{"formula": "CdRhNiTl", "sg": "F-43m", "xc": "hybrid DFT (HSE06)", "calculated energy band gap [eV]": 0.0}
{"formula": "ordered Mg0.4Cd0.2Zn0.4O", "sg": "R3m", "xc": "DFT (PBEsol)", "direction-averaged hole mass mh (harmonic mean) [mₑ]": 0.586}
{"formula": "ordered HgIn0.5Al0.5I2", "sg": "P1", "case": "ε_biax = +0.75% in the (001) plane", "xc": "hybrid DFT (HSE06)", "mean atomic volume [Å^3/atom]": 45}
{"formula": "ilmenite-type MnNiO3", "case": "ε_biax = -3% in the (0001) plane", "experiment": "unstrained MnNiO3 (R-3): ordered moment = 2.2 μB (for Mn, neutron diffraction)", "xc": "vdW-DF-cx", "maximum site-projected spin moment [μB]": 2.325}